Calculated properties

Q: What does HISS give for B on Si's site near the interface of nitrided SiO2 on 4H-SiC(11-20) (1.9 Å into the 4H-SiC from interface 1) (remark: one site in one model; shallow levels aren't counted)?
A: The stable charge state in the p-type limit (E_F at the top of the 4H-SiC valence band) is 1 e and the defect charge state with the Fermi level at the conduction band edge of 4H-SiC is -1 e.